Formula & Space group & System & Method & Remark & Result \\
\hline
diamond-cubic silicon & - & $\mathrm{Sn_{i}}$ diffusion, doubly positive & HSE06 & In earlier runs, with structures that HSE06 relaxed itself, its barrier was 1.37 eV, so r2SCAN's may not suit this or the later methods & migration energy for three-dimensional diffusion 1.23 eV \\
zinc-blende ZnTe & - & $\mathrm{In_{i}}$ diffusion, triply positive & RPA+ on HSE06's orbitals & In r2SCAN a form with the displaced host atom further from the guest, or the host further rearranged, lies up to 0.9 eV below the lowest compact form; this method missed its lab check & migration energy for three-dimensional diffusion 0.64 eV \\
wurtzite gallium nitride & - & Ga diffusion via vacancies, triply negative & RPA+ on HSE06's orbitals & not checked against measurements & migration energy for a single jump over the shortest distance (3.18 Å) 2.26 eV \\
AgPO3 & P21/c & Ag migration by the vacancy mechanism, charge: 1, path: the easiest & HSE06 on a learned potential's paths & - & diffusion barrier 0.51 eV \\